r2SCAN+rVV10 run on Mg2HfB6 (P6/mmm) finished: formation energy = -0.46 eV per atom
r2SCANh run on nickel metavanadate (P2₁/c) finished: formation energy = -2.28 eV per atom
r2SCAN+rVV10 run on Sc2SnTe (P63/mmc) finished: formation energy = -1.05 eV per atom
DFT-r2SCAN run on LiCo3Ni4Si14 (R3) finished: formation energy = -0.39 eV per atom
DFT-r2SCAN run on Ti3InO (Pm-3m) finished: formation energy = -1.25 eV per atom
r2SCAN+rVV10 run on Ga₄Te₅ (R32) finished: formation energy = -0.33 eV per atom
DFT-r2SCAN run on GaCo₈Fe₄Mn₃ (P4/mmm) finished: formation energy = -0.22 eV per atom
DFT-r2SCAN run on barium dititanate (Cmcm) finished: formation energy = -3.26 eV per atom
DFT-r2SCAN run on In3AlSe4 (P3m1) finished: formation energy = -0.70 eV per atom
r2SCAN+rVV10 run on AgMoIO6 (P-421m) finished: formation energy = -1.10 eV per atom
DFT-r2SCAN run on YRhAl5 (P4/mmm) finished: formation energy = -0.66 eV per atom
DFT-r2SCAN run on Ga₂₀Zn₅O₂N₂₂ (Imm2) finished: formation energy = -0.61 eV per atom
DFT-r2SCAN run on GaTbF₄ (Cm) finished: formation energy = -3.46 eV per atom
DFT-r2SCAN run on ScBi (P63/mmc) finished: formation energy = -0.85 eV per atom
DFT-r2SCAN run on scheelite-type lithium scandium tetrafluoride finished: formation energy = -3.90 eV per atom
DFT-r2SCAN run on MnFe3Ge6 (P-4c2) finished: formation energy = 0.11 eV per atom
DFT-r2SCAN run on InCd₃Ag₃ (I4mm) finished: formation energy = -0.03 eV per atom
DFT-r2SCAN run on Na5Sb (Pmmn) finished: formation energy = -0.28 eV per atom
DFT-r2SCAN run on W₂HfN₄ (Pnnm) finished: formation energy = -1.10 eV per atom
r2SCAN+U run on Nb₂Hf₂Cu₃O₁₂ (Pn3̄) finished: formation energy = -2.57 eV per atom
r2SCAN+rVV10 run on Al₂BeS₄ (Fd3̄m) finished: formation energy = -1.26 eV per atom
DFT-r2SCAN run on NbTiO₄ (I4̄m2) finished: formation energy = -3.02 eV per atom
DFT-r2SCAN run on indium(III) iodide (C2/m) finished: formation energy = -0.63 eV per atom [experiment: InI3 (P21/c): formation enthalpy = -55 kcal/mol (298 K)]
r2SCAN+rVV10 run on MoAs2Te2 (R-3m) finished: formation energy = -0.17 eV per atom